r2SCAN+rVV10 run on La2InSb4 (P-4m2) finished: n(La 5d) per atom summed over filled states = 2.2, occupied La 5d band centre relative to EF = -2.91 eV, n(La 4f) per atom summed over filled states = 0.2, occupied La 4f band centre relative to EF = -1.86 eV, n(In 5s) per atom summed over filled states = 1.1, occupied In 5s band centre relative to EF = -6.78 eV
GW (G0W0 from r2SCAN) run on KMgAs (P4/nmm) finished: calculated Eg (direct) = 2.55 eV, QP renormalization factor Z_VBM = 0.76, quasiparticle weight at the conduction band minimum = 0.79, calculated band gap in the presence of spin-orbit coupling = 2.43 eV, calculated direct band gap with SOC = 2.47 eV
r2SCAN meta-GGA run on orthorhombic NiCu2 (Pnma, No. 62) finished: real part of the dielectric function at 633 nm = -9.2, ε2 at 633 nm = 18
r2SCAN meta-GGA run on Y11Si10 (I4/mmm) finished: Y 4d PDOS at EF (states/eV/Y atom) = 0.74, Si 3p PDOS at EF (states/eV/Si atom) = 0.19
r2SCAN meta-GGA run on La5PtAg4 (P4/mmm) finished: hyperbolic bandwidth = 0.00 eV, mean imaginary part of the interband dielectric function from 800 to 2500 nm = 23
r2SCAN meta-GGA run on orthorhombic La3PdSi2 (Pnma, No. 62) finished: n(La 5d) per atom summed over filled states = 2.0, occupied La 5d band centre relative to EF = -1.97 eV, n(La 4f) per atom summed over filled states = 0.2, occupied La 4f band centre relative to EF = -1.50 eV, n(Pd 4d) per atom summed over filled states = 9.2, occupied Pd 4d band centre relative to EF = -3.65 eV
r2SCAN shifted to the HSE06 gap run on cubic LaRuF6 (Fm-3m, No. 225) finished: optical absorption coefficient for vertical transitions at a wavelength of 589 nm = 0.00 per μm, ideal solar conversion efficiency of a 0.5 micron thick PV cell without phonon-assisted absorption = 0.0 %
HSE06 hybrid DFT run on trigonal LiPF (P-3m1, No. 164) finished: calculated Eg (direct) = 3.03 eV, calculated band gap in the presence of spin-orbit coupling = 2.74 eV